Crystal & Symmetry & Case & Method & Result \\
\hline
Rh3V (0001) surface & P63/mmc & 10.7 Å film & HSE12 & near-Fermi-level density of states (DOS, window half-width ≈ 0.2 eV) 0.670 states/eV per atom \\
NiP2Y & I-4m2 & - & OFR2 & near-Fermi-level density of states (DOS, window half-width ≈ 0.2 eV) 0.327 states/eV per atom; Fermi-surface average of v_F 5.904 10⁵ m/s \\